Computed values

gas-phase dissociative electron attachment e⁻ + GaCl(NMe3) → GaCl⁻ + NMe3 | B2GP-PLYP-D3(BJ)//ωB97X-D3(BJ) (remark: not checked against measurements) | thermochemical threshold Eth(0 K): 0.47 eV